r2SCAN+U run on bixbyite Ni₂O₃ finished: heat of formation = -0.92 eV/atom [experiment: Ni2O3 (phase not stated): formation enthalpy = -489.5 kJ/mol]